PBEsol on HSE06 bands+SOC predicts that holes in the valence band of MgZnSe2 (P-4m2, no. 115) has a conductivity effective mass along a at room temperature of 0.93 m₀ and an inertial (conductivity) effective mass parallel to c at room temperature of 1.0 m₀. r²SCAN+SOC predicts that holes in the valence band of Ag2MgSnTe4 (I-42m, no. 121) (remark: The undoped crystal's own electrons and holes change the coefficient by 10 μV/K or more up to 10¹⁹ per cm³ at 600 K and up to 10¹⁹ at 900 K, and the second set's often at heavier doping and lower temperature too. Those values, of which some even have their sign reversed, hang on the gap, and on giving electrons and holes the same relaxation time. r2SCAN usually makes a gap too narrow. HSE06 gives these bands a gap of 0.64 eV) has a thermoelectric power at room temperature and a carrier density of 1e+18 cm⁻³ of 405 μV/K, a thermoelectric power at room temperature and a carrier density of 1e+19 cm⁻³ of 236 μV/K, a thermoelectric power at room temperature and a carrier density of 1e+20 cm⁻³ of 111 μV/K and a thermoelectric power at room temperature and a carrier density of 1e+21 cm⁻³ of 40 μV/K. r2SCAN gives LaCoAl4 (Pmma, no. 51) an unscreened plasma energy ħω_pl of 1.7 eV, a r.m.s. band velocity at the Fermi level of 0.33 ×10⁶ m/s, a N(EF) for both spins of 0.18 per eV per atom, a λtr of 0.16, a phonon energy at which the cumulative transport electron-phonon coupling reaches half its total of 21 meV and a phonon energy at which the cumulative resistivity at 77 K reaches 50% of its total of 13 meV. r2SCAN gives β-HfB2O5 a single-axis rms displacement u_rms (Hf, 298 K) of 0.049 Å, a single-axis rms displacement u_rms (B, 298 K) of 0.056 Å and a single-axis rms displacement u_rms (O, 298 K) of 0.061 Å. r²SCAN+SOC gives electrons in K5Te3 (I4/m) (remark: The undoped crystal's own electrons and holes change the coefficient by 10 μV/K or more up to 10¹⁸ per cm³ at 300 K, up to 10¹⁹ at 600 K and up to 10²⁰ at 900 K, and the second set's often at heavier doping and lower temperature too. Those values hang on the gap, and on giving electrons and holes the same relaxation time. r2SCAN usually makes a gap too narrow. HSE06 gives these bands a gap of 0.75 eV) a thermoelectric power at 600 K and a carrier density of 1e+18 cm⁻³ of -302 μV/K, a thermoelectric power at 600 K and a carrier density of 1e+19 cm⁻³ of -289 μV/K and a thermoelectric power at 600 K and a carrier density of 1e+20 cm⁻³ of -176 μV/K. HSE06+SOC predicts that electron carriers in Sr2ZnPN (P21/m, no. 11) has a thermoelectric power at 600 K and a carrier density of 1e+18 cm⁻³ of -671 μV/K, a thermoelectric power at 600 K and a carrier density of 1e+19 cm⁻³ of -472 μV/K, a thermoelectric power at 600 K and a carrier density of 1e+20 cm⁻³ of -276 μV/K and a thermoelectric power at 600 K and a carrier density of 1e+21 cm⁻³ of -99 μV/K. HSE06+SOC gives electron carriers in cubic rubidium hexaiodotellurate a thermoelectric power at 900 K and a carrier density of 1e+18 cm⁻³ of -592 μV/K, a thermoelectric power at 900 K and a carrier density of 1e+19 cm⁻³ of -394 μV/K, a thermoelectric power at 900 K and a carrier density of 1e+20 cm⁻³ of -204 μV/K and a thermoelectric power at 900 K and a carrier density of 1e+21 cm⁻³ of -50 μV/K. r2SCAN gives LuU4O4S5 (I4/mmm) a calculated VBM–CBM gap of 0.00 eV. HSE06 predicts that CuMgVO4 (Cmcm, no. 63) has an ion-clamped dielectric constant of 4.46, a refractive index (RI) of 2.11, a birefringence δ of 0.417, a reflectivity below the band gap of 0.128 and an electronic dipole polarizability of 9.82 Å³ per formula unit. r2SCAN gives ZnAl4As4Se (R3m, no. 160) (evaluated at temperature T = 300 K) a phonon frequency below which 50% of the heat is carried for a grain size of 100 nm of 97 cm^-1 and a phonon frequency below which 90% of the heat is carried for a grain size of 100 nm of 153 cm^-1. r2SCAN predicts that Mg3Al2N4 (C2/c) (at 300 K) has a 3rd-order/2nd-order force ratio in percent for thermal displacements with classical statistics of 13, a four-phonon scattering as a percentage of all scattering of heat-carrying phonons of 10 and a wave-like tunneling share of κL in percent of 10. r²SCAN+rVV10 gives tin(II) monofluorophosphate (SnPO3F) (P21/c, no. 14) a max. phonon frequency of 1211 cm^-1, a highest longitudinal-optic mode frequency at the Brillouin zone centre of 1211 cm^-1, a mean vibrational frequency of 436 cm^-1, a Debye temperature from the first moment of the phonon density of states of 836 K, a widest phononic band gap of 239 cm^-1 and a zero-point energy (ZPE) of 81.0 meV per atom. r²SCAN+SOC predicts that holes in the valence band of Ga4GeSb2Se (I-42m, no. 121) (remark: The undoped crystal's own electrons and holes change the coefficient by 10 μV/K or more up to 10¹⁹ per cm³ at 600 K and up to 10¹⁹ at 900 K, and the second set's often at heavier doping and lower temperature too. Those values, of which some even have their sign reversed, hang on the gap, and on giving electrons and holes the same relaxation time. r2SCAN usually makes a gap too narrow. HSE06 gives these bands a gap of 0.58 eV) has a thermoelectric power at 600 K and a carrier density of 1e+18 cm⁻³ of -37 μV/K, a thermoelectric power at 600 K and a carrier density of 1e+19 cm⁻³ of 299 μV/K, a thermoelectric power at 600 K and a carrier density of 1e+20 cm⁻³ of 168 μV/K and a thermoelectric power at 600 K and a carrier density of 1e+21 cm⁻³ of 69 μV/K. r²SCAN+SOC gives Ba2SiN2 (Cmce, no. 64) (remark: The undoped crystal's own electrons and holes change the coefficient by 10 μV/K or more up to 10²⁰ per cm³ at 300 K, up to 10²⁰ at 600 K and up to 10²¹ at 900 K, and the second set's often at heavier doping and lower temperature too. Those values, of which some even have their sign reversed, hang on the overlap, and on giving electrons and holes the same relaxation time. r2SCAN can close a real gap) an undoped Seebeck coefficient α at room temperature (scattering rate ∝ DOS) of 7 μV/K, an undoped Seebeck coefficient α at 600 K (scattering rate ∝ DOS) of 23 μV/K and an undoped Seebeck coefficient α at 900 K (scattering rate ∝ DOS) of 15 μV/K. r2SCAN gives Ag2BeSiS4 (I-4, no. 82) a pressure coefficient of the highest-frequency mode of 9.3 cm-1/GPa, a γi of the highest-frequency mode of 1.32, a lowest mode Grüneisen parameter γi, excluding modes below 50 cm-1 of 0.38 and an incompressibility of 74 GPa. r²SCAN and r²SCAN+rVV10 gives Li3VO4·8H2O (P1, no. 1) an ion-clamped dielectric constant of 2.38, an ionic dielectric constant of 2.85, a refractive index (RI) of 1.54, a birefringence δ of 0.018, a reflectivity below the band gap of 0.045 and an electronic dipole polarizability of 20.5 Å³ per formula unit.